According to DFT (r2SCAN), the 121Sb Mössbauer spectrum of Rb3KSb2O5 (space group Cm) has a site-averaged isomer shift δ$_{IS}$ (rel. to InSb) of 0.61 mm/s.

At the r2SCAN+rVV10 level, the 121Sb Mössbauer spectrum of BaPtAgSb2 (space group P4/nmm) shows a site-averaged isomer shift δ$_{IS}$ (rel. to InSb) of 0.26 mm/s.

At the r2SCAN+rVV10 level, the 121Sb Mössbauer spectrum of Sr11Sb10 (space group I4/mmm) shows a site-averaged isomer shift δ$_{IS}$ (rel. to InSb) of 0.35 mm/s.

At the r2SCAN+rVV10 level, the 121Sb Mössbauer parameters of GaLa$_2$Sb$_4$ (space group P$\bar{4}$m2, tetragonal) shows a site-averaged isomer shift δ$_{IS}$ (rel. to InSb) of -0.23 mm/s.

According to r2SCAN+rVV10, the 121Sb Mössbauer parameters of BiLa$_4$Sb$_2$Se (space group P2/m, monoclinic) has a site-averaged isomer shift δ$_{IS}$ (rel. to InSb) of 1.14 mm/s.

According to r2SCAN+rVV10, the 121Sb Mössbauer parameters of SnY$_6$Sb$_5$ (space group C2/m, monoclinic) has a site-averaged isomer shift δ$_{IS}$ (rel. to InSb) of 1.33 mm/s.

At the DFT (r2SCAN) level, the 121Sb Mössbauer parameters of PdNi$_3$Sr$_2$Sb$_4$ (space group P$\bar{4}$m2, tetragonal) shows a site-averaged isomer shift δ$_{IS}$ (rel. to InSb) of 0.82 mm/s.

At the DFT (r2SCAN) level, the 121Sb Mössbauer spectrum of Li2La3CmSb2O12 (space group P1) shows a site-averaged isomer shift δ$_{IS}$ (rel. to InSb) of 8.07 mm/s.

At the r2SCAN+rVV10 level, the 121Sb Mössbauer spectrum of BaCuSbSe3 (space group Pbam) shows a site-averaged isomer shift δ$_{IS}$ (rel. to InSb) of -3.72 mm/s.

According to DFT (r2SCAN), the 121Sb Mössbauer spectrum of ScTaRh2Sb2 (space group Pmn21) has a site-averaged isomer shift δ$_{IS}$ (rel. to InSb) of 2.55 mm/s.

According to DFT (r2SCAN), the 121Sb Mössbauer parameters of RuHf$_{10}$Sb$_5$ (space group I422, tetragonal) has a site-averaged isomer shift δ$_{IS}$ (rel. to InSb) of 2.55 mm/s.

According to DFT (r2SCAN), the 121Sb Mössbauer parameters of Pt$_4$La$_3$Sb$_4$ (space group Immm, orthorhombic) has a site-averaged isomer shift δ$_{IS}$ (rel. to InSb) of 1.82 mm/s.

At the DFT (r2SCAN) level, the 121Sb Mössbauer parameters of Ni$_4$MgCa$_2$Sb$_3$ (space group P$\bar{4}$m2, tetragonal) shows a site-averaged isomer shift δ$_{IS}$ (rel. to InSb) of 2.18 mm/s.

At the r2SCAN+rVV10 level, the 121Sb Mössbauer parameters of Au$_2$Sb$_3$ (space group R$\bar{3}$m, rhombohedral) shows a site-averaged isomer shift δ$_{IS}$ (rel. to InSb) of -2.12 mm/s.

At the DFT (r2SCAN) level, the 121Sb Mössbauer parameters of Hf$_4$GeSb$_7$ (space group Pm, monoclinic) shows a site-averaged isomer shift δ$_{IS}$ (rel. to InSb) of 0.20 mm/s.

According to DFT (r2SCAN), the 121Sb Mössbauer spectrum of Ca2YRh4Sb3 (space group P-4m2) has a site-averaged isomer shift δ$_{IS}$ (rel. to InSb) of 2.13 mm/s.

According to DFT (r2SCAN), the 121Sb Mössbauer parameters of InPd$_4$Ba$_2$Sb$_3$ (space group P$\bar{4}$m2, tetragonal) has a site-averaged isomer shift δ$_{IS}$ (rel. to InSb) of 0.80 mm/s.

According to DFT (r2SCAN), the 121Sb Mössbauer parameters of Zn$_2$UCeSb$_2$O$_2$ (space group P4mm, tetragonal) has a site-averaged isomer shift δ$_{IS}$ (rel. to InSb) of 0.87 mm/s.

According to DFT (r2SCAN), the 121Sb Mössbauer parameters of RhYSb$_2$ (space group P4/nmm, tetragonal) has a site-averaged isomer shift δ$_{IS}$ (rel. to InSb) of 0.02 mm/s.

At the DFT (r2SCAN) level, the 121Sb Mössbauer parameters of NiLaSb$_2$ (space group P4/nmm, tetragonal) shows a site-averaged isomer shift δ$_{IS}$ (rel. to InSb) of 0.21 mm/s.

According to DFT (r2SCAN), the 121Sb Mössbauer parameters of CuLuSb$_2$ (space group P4/nmm, tetragonal) has a site-averaged isomer shift δ$_{IS}$ (rel. to InSb) of 0.18 mm/s.

According to DFT (r2SCAN), the 121Sb Mössbauer parameters of SnPt$_4$Sr$_2$Sb$_3$ (space group P$\bar{4}$m2, tetragonal) has a site-averaged isomer shift δ$_{IS}$ (rel. to InSb) of 1.19 mm/s.

According to r2SCAN+rVV10, the 121Sb Mössbauer parameters of ZnCaBaSb$_2$ (space group Cmc2$_1$, orthorhombic) has a site-averaged isomer shift δ$_{IS}$ (rel. to InSb) of 1.12 mm/s.

According to DFT (r2SCAN), the 121Sb Mössbauer spectrum of Sr2NiPd4Sb3 (space group P-4m2) has a site-averaged isomer shift δ$_{IS}$ (rel. to InSb) of 1.41 mm/s.